Simulation summary

r2SCAN+U run on K3Co2F7 (C2) finished: largest spin moment within a sphere = 2.62 μB, best other order less best altermagnet = -34 meV per magnetic atom
r2SCAN+rVV10 run on FeNbSe2 (P21/c) finished: largest spin moment within a sphere = 2.54 μB, best other order less best altermagnet = -116 meV per magnetic atom
r²SCAN run on Hf3Mn8Ga (#156) finished: largest spin moment within a sphere = 3.14 μB
r2SCAN+U run on CaYMo2O6 (Pm) finished: largest spin moment within a sphere = 1.65 μB
r²SCAN run on Sc3Mn4Ge4 (#71) finished: largest spin moment within a sphere = 3.46 μB, best other order less best altermagnet = -49 meV per magnetic atom
r2SCAN+U+rVV10 run on AgCuBr4 (#15) finished: largest spin moment within a sphere = 0.47 μB
r²SCAN run on ScCoAl (#189) finished: largest spin moment within a sphere = 1.01 μB, mean spin splitting in the top 1 eV of filled states = 0.011 eV, mean spin splitting in the bottom 1 eV of empty states = 0.007 eV, largest spin polarisation of a current = 0.0 %
r²SCAN run on Y5Co2Si (I4/mcm) finished: largest spin moment within a sphere = 1.37 μB, best other order less best altermagnet = -60 meV per magnetic atom
r2SCAN+U run on ZnMnF5 (P21/c) finished: largest spin moment within a sphere = 3.25 μB, best other order less best altermagnet = -0.5 meV per magnetic atom
r²SCAN run on Sc2Zr3Fe2 (C2/m) finished: largest spin moment within a sphere = 1.56 μB
r2SCAN+U run on Gd2FeSbO7 (#74) finished: largest spin moment within a sphere = 6.85 μB, mean spin splitting in the top 1 eV of filled states = 0.055 eV, mean spin splitting in the bottom 1 eV of empty states = 0.020 eV, best other order less best altermagnet = 0.5 meV per magnetic atom
r2SCAN+U run on beta-NaFeO2 finished: largest spin moment within a sphere = 3.70 μB, mean spin splitting in the top 1 eV of filled states = 0.023 eV, mean spin splitting in the bottom 1 eV of empty states = 0.008 eV, best other order less best altermagnet = 64 meV per magnetic atom [measured: ordered moment 4.2 μB (β, for Fe, 290 K)]
r²SCAN run on Ba3CoC4 (C2/m) finished: largest spin moment within a sphere = 0.88 μB
r2SCAN+U+rVV10 run on CaFe2Br8 (#12) finished: largest spin moment within a sphere = 3.86 μB
r²SCAN run on HfCrAl (#74) finished: largest spin moment within a sphere = 2.81 μB, best other order less best altermagnet = -90 meV per magnetic atom
r2SCAN+U run on CrV3O9 (#15) finished: largest spin moment within a sphere = 2.34 μB, mean spin splitting in the top 1 eV of filled states = 0.036 eV, mean spin splitting in the bottom 1 eV of empty states = 0.031 eV, best other order less best altermagnet = 0.6 meV per magnetic atom
r²SCAN run on MnFe (Cm) finished: largest spin moment within a sphere = 3.37 μB
r2SCAN+U run on KPuO2 (#166) finished: largest spin moment within a sphere = 4.41 μB
r²SCAN run on Y2Co2Cu (#15) finished: largest spin moment within a sphere = 1.40 μB, mean spin splitting in the top 1 eV of filled states = 0.094 eV, mean spin splitting in the bottom 1 eV of empty states = 0.096 eV, largest spin polarisation of a current = 10 %, best other order less best altermagnet = 6.3 meV per magnetic atom
r2SCAN+U run on Ag3CuPd3O8 (#12) finished: largest spin moment within a sphere = 0.69 μB
r²SCAN run on MgFeB4 (#65) finished: largest spin moment within a sphere = 1.05 μB
r2SCAN+U+rVV10 run on RbFe2AuCl8 (#2) finished: largest spin moment within a sphere = 3.87 μB
r²SCAN run on Ba2YbBiO6 (#148) finished: largest spin moment within a sphere = 0.93 μB
r²SCAN run on CaCuCrS3 (#11) finished: largest spin moment within a sphere = 2.76 μB